We ran RPBE on the (10-11) facet of LuInO3 (R-3) (9.2 Å thick film) and found that its valence band maximum below the vacuum level is 4.97 eV.